First-principles data

Q: What does r²SCAN+rVV10 give for the etch step (*O)SiF3 + COF2(g) → *OCOF + SiF4(g) (COF2 breaking the last Si-O back bond; once the site has reacted with 1 HF) on amorphous SiO2 with 4.1 F per nm² (at the Si that starts bonded to F at 1.56, F at 1.57, F at 1.57 and O at 1.61 Å, whose 1.61 Å bond breaks, 1.45 nm² cell) (remark: one patch of a glass that a learned potential made; one site of one small amorphous model; the surface is metastable, as it has a lower form)?
A: The length of the new O-C bond in the product is 1.32 Å.